compound	system	method	remark	energy of the pre-reaction complex relative to the gas-phase molecule and the bare glass [eV]
a-Na2Si2O5	reaction Na-O + H2O → Na-OH + H-O of one molecule with one Na-O bond, at one typical 2.2 Å bond of the attacked NaO6 unit, leaving-group O attached to 1 Si and 3 Na, its other bonds at 93°, 103° and 124° to this one	r²SCAN on r²SCAN+rVV10 geometries	not checked against measurements; a learned potential made the glass; other bonds change too; the search is unsure in glasses with a metal	-0.70
glassy SiO_x at x = 1.75 (Si40O70 structural model)	reaction Si-Si + H2O → Si-OH + H-Si of one molecule with one Si-Si bond, at one 2.29 Å bond picked for a low transition state and as typical, with the attacked Si bonded to 3 O and 1 Si, and the leaving Si to 3 O and 1 Si at angles of 100°, 109° and 120° to the bond	r²SCAN+rVV10	not checked against measurements; the glass is a bond-switching model	0.18
amorphous SiOCN with 11% H (modelled as Si40O40N18C10H14)	reaction Si-N + HCl → Si-Cl + H-N of one molecule with one Si-N bond, at one 1.69 Å bond picked for a low transition state, with the attacked Si bonded to 2 O and 2 N, and the leaving N to 1 H and 2 Si at angles of 117° and 135° to the bond	r²SCAN+rVV10	not checked against measurements; the glass is a bond-switching model	-0.56
a-SiBCN containing 8 at.% H (Si28B24N54C8H10 cell)	reaction B-C + NH3 → B-NH2 + H-C of one molecule with one B-C bond, for cleavage of one typical 1.62 Å bond between the attacked B center with 2 N and 1 C ligands and a leaving C shared by 3 B and 1 Si at 104, 113 and 133 degrees to that bond	rev-vdW-DF2 on r²SCAN+rVV10 geometries	not checked against measurements; the glass is a bond-switching model; other bonds change too; this glass's gap and easiest reactions may be those of defects	-0.90
amorphous SiO2 (low density)	reaction Si-O + HF → Si-F + H-O of one molecule with one Si-O bond, one representative site, d(Si–O) = 1.62 Å, ∠Si–O–Si = 129°, attacked Si bound to 4 O, leaving O to 2 Si	r²SCAN on r²SCAN+rVV10 geometries	not checked against measurements; the glass is a bond-switching model	-0.33
amorphous SiCN:H with a hydrogen content of 39 at.% (simulation cell Si36N22C28H54)	reaction Si-CH3 + HCl → Si-Cl + CH4 of one molecule with one Si-CH3 bond, at one 1.87 Å bond picked for a low transition state and for a low product, with the attacked Si bonded to 2 N and 2 C, and the leaving C to 3 H and 1 Si at angles of 110°, 111° and 113° to the bond	r²SCAN+rVV10	not checked against measurements; the glass is a bond-switching model	0.04
borosilicate glass (BSG) with 4 B atoms per 15 Si atoms (Si30B8O72 cell)	reaction Si-O + HF → Si-F + H-O of one molecule with one Si-O bond, one representative site, d(Si–O) = 1.63 Å, ∠Si–O–Si = 124°, attacked Si bound to 4 O, leaving O to 2 Si	PBE0-D3(BJ) on r²SCAN+rVV10 geometries	not checked against measurements; the glass is a bond-switching model	-0.36
amorphous GeO2	reaction Ge-O + HF → Ge-F + H-O of one molecule with one Ge-O bond, at one 1.76 Å bond picked for a low transition state, with the attacked Ge bonded to 4 O, and the leaving O to 2 Ge at an angle of 110° to the bond	PBE0-D3(BJ) on r²SCAN+rVV10 geometries	not checked against measurements; a learned potential made the glass; other bonds change too	-0.54
F-doped silicon oxide (SiOF) with 7 at.% F (amorphous Si36F8O68 model)	reaction Si-O + H2 → Si-H + H-O of one molecule with one Si-O bond, one representative site, d(Si–O) = 1.62 Å, ∠Si–O–Si = 142°, attacked Si bound to 4 O, leaving O to 2 Si	r²SCAN on r²SCAN+rVV10 geometries	not checked against measurements; the glass is a bond-switching model	-0.05
organosilicate glass (SiCOH) with CH3/Si = 2/3 (Si27C18O45H54 model)	reaction Si-O + NH3 → Si-NH2 + H-O of one molecule with one Si-O bond, one representative site, d(Si–O) = 1.61 Å, ∠Si–O–Si = 145°, attacked Si bound to 4 O, leaving O to 2 Si	rev-vdW-DF2 on r²SCAN+rVV10 geometries	not checked against measurements; the glass is a bond-switching model	-0.31
amorphous phosphosilicate with a 1:8 phosphorus-to-silicon atom ratio (represented by Si32P4O74)	reaction P=O + H2O → P(OH)-OH of one molecule with one P=O bond, at one representative 1.45 Å bond, attacked P with P–O bond lengths of 1.45, 1.55, 1.55 and 1.59 Å, double-bonded O bound to 1 P	r²SCAN on r²SCAN+rVV10 geometries	not checked against measurements; the glass is a bond-switching model	-0.38
a-ZrSiO4	reaction Si-O + H2O → Si-OH + H-O of one molecule with one Si-O bond, one representative 1.58 Å Si–O bond in a 140° Si–O–Zr linkage, with 4 O ligands on the attacked Si and 1 Si and 1 Zr on the leaving O	rev-vdW-DF2 on r²SCAN+rVV10 geometries	not checked against measurements; a learned potential made the glass; other bonds change too; the search is unsure in glasses with a metal	-0.84
hydrogenated amorphous Si network (H12Si108) in which 10% of the atoms are H	reaction Si-Si + NH3 → Si-NH2 + H-Si of one molecule with one Si-Si bond, at one 2.45 Å bond picked for a low product, with the attacked Si bonded to 1 H and 3 Si, and the leaving Si to 4 Si at angles of 109°, 119° and 122° to the bond	r²SCAN+rVV10	not checked against measurements; a learned potential made the glass; other bonds change too; some cells of the glass have a lower form; the energy may include a settling of the glass	-1.62
a-Si2N2O	reaction Si-N + HF → Si-F + H-N of one molecule with one Si-N bond, for one 1.75 Å Si–N bond chosen for its low-energy transition state, attacked Si coordinated by 4 N, leaving N by 3 Si, Si–N–Si angles 115° and 154° to that bond	rev-vdW-DF2 on r²SCAN+rVV10 geometries	not checked against measurements; a learned potential made the glass	-0.29
amorphous Ta2O5	reaction Ta-O + H2 → Ta-H + H-O of one molecule with one Ta-O bond, at one 1.98 Å bond picked for a low transition state and for a low product, with the attacked Ta bonded to 5 O, and the leaving O to 2 Ta at an angle of 105° to the bond	rev-vdW-DF2 on r²SCAN+rVV10 geometries	not checked against measurements; a learned potential made the glass; the search is unsure in glasses with a metal	0.01
B- and P-doped silica glass with B:P:Si = 3:2:14 (simulated as Si28B6P4O75)	reaction Si-O + H2O → Si-OH + H-O of one molecule with one Si-O bond, one representative site, d(Si–O) = 1.62 Å, ∠Si–O–Si = 143°, attacked Si bound to 4 O, leaving O to 2 Si	r²SCAN+rVV10	not checked against measurements; the glass is a bond-switching model	-0.34
amorphous hydrogenated silicon nitride (SiN:H) with 20 atomic percent hydrogen (simulation cell Si44N62H26)	reaction Si-H + NH3 → Si-NH2 + H2 of one molecule with one Si-H bond, one representative 1.46 Å bond, attacked Si coordinated by 1 H and 3 N, leaving H by 1 Si	PBE0-D3(BJ) on r²SCAN+rVV10 geometries	not checked against measurements; the glass is a bond-switching model	-0.79
hydrogenated amorphous silicon carbide (a-SiC:H, 42 at.% H, Si40C44H60 cell)	reaction Si-C + NH3 → Si-NH2 + H-C of one molecule with one Si-C bond, at one typical 1.88 Å bond of the attacked SiC4 unit, leaving-group C attached to 2 H and 2 Si, its other bonds at 107°, 108° and 111° to this one	r²SCAN on r²SCAN+rVV10 geometries	not checked against measurements; the glass is a bond-switching model	-0.13
a-Hf2Si2O5N2	reaction Hf-N + H2O → Hf-OH + H-N of one molecule with one Hf-N bond, for one 2.01 Å bond picked to give a low-energy transition state, where N bonded to 4 Hf (at 96°, 103° and 151° to the bond) is displaced from Hf bonded to 3 O and 2 N	r²SCAN on r²SCAN+rVV10 geometries	not checked against measurements; a learned potential made the glass; other bonds change too; the search is unsure in glasses with a metal	-0.59
amorphous SiO2 (OH/Si = 1/6, modeled as Si36O75H6)	reaction Si-O + HCl → Si-Cl + H-O of one molecule with one Si-O bond, for cleavage of one 1.64 Å bond selected for a low transition-state energy, where the attacked Si has 4 O neighbors and the departing O has 2 Si neighbors, with an Si–O–Si angle of 125°	rev-vdW-DF2 on r²SCAN+rVV10 geometries	not checked against measurements; the glass is a bond-switching model	-0.47
a-ZrO2	reaction Zr-O + H2 → Zr-H + H-O of one molecule with one Zr-O bond, for cleavage of one 2.01 Å bond selected for a low transition-state energy, where the attacked Zr has 7 O neighbors and the departing O has 2 Zr neighbors, with an Zr–O–Zr angle of 150°	rev-vdW-DF2 on r²SCAN+rVV10 geometries	not checked against measurements; a learned potential made the glass; the search is unsure in glasses with a metal	0.32
a-Si4O5N2	reaction Si-O + H2O → Si-OH + H-O of one molecule with one Si-O bond, one site picked for a low-lying TS, d(Si–O) = 1.64 Å, ∠Si–O–Si = 94°, attacked Si bound to 3 O + 1 N, leaving O to 2 Si	PBE0-D3(BJ) on r²SCAN+rVV10 geometries	not checked against measurements; a learned potential made the glass	-0.52
amorphous Zn2SiO4	reaction Si-O + HF → Si-F + H-O of one molecule with one Si-O bond, at one 1.64 Å bond picked for a low transition state, with the attacked Si bonded to 4 O, and the leaving O to 1 Si and 2 Zn at angles of 108° and 125° to the bond	r²SCAN+rVV10	not checked against measurements; a learned potential made the glass; other bonds change too; the search is unsure in glasses with a metal; the molecule is no longer intact at the start; includes a lasting rearrangement of the glass	-1.00
a-HfAl2O5	reaction Al-O + H2O → Al-OH + H-O of one molecule with one Al-O bond, for a representative 1.77 Å bond between the Al under attack (bound to 4 O) and the leaving-group O (bound to 2 Al and 1 Hf, at 113° and 142° to the bond)	r²SCAN+rVV10	not checked against measurements; a learned potential made the glass; other bonds change too; the search is unsure in glasses with a metal	0.31